{"compound": "interstitial O at the asymmetric 53-degree grain boundary (12 -10 -2 3)/(-4 -6 10 13) in hcp Ru", "system": "MLFF-screened site, rank 153 out of 161 counting from the most stable, areal solute concentration 0.77 atoms/nm²", "method": "DFT (r2SCAN)", "remark": "not checked against measurements", "segregation energy from its most stable site in bulk Ru (negative if bound) [eV]": 0.41}